Computed values

formula & space group & system & theory & formation energy [eV] & measured \\
\hline
hexagonal diamond Si & P63/mmc & neutral Si vacancy, 36-atom cell, from the pure elements & PET-OMat-S (machine-learned potential) & 3.6 & Si (diamond, Fd-3m): vacancy formation energy 3.85 eV \\